Simulation summary

- monoclinic hafnium oxide, fluorine–scandium complex (F_O–Sc_Hf), charge 0, on the O site with 3 Hf at 2.04 to 2.14 Å, atom: Sc with 6 O at 2.05 to 2.31 Å and 1 F at 2.19 Å, part of the defect: r2SCAN ΔSCF (remark: such values missed their lab check, which had only other elements) Sc 2p XPS chemical shift vs. Sc on the Hf site (q = -1) 0.52 eV, initial-state contribution to the Sc 2p core-level shift relative to substitutional Sc on the Hf site in charge state -1 0.51 eV, final-state component of the Sc 2p CLS (vs. Sc_Hf with q = -1) 0.01 eV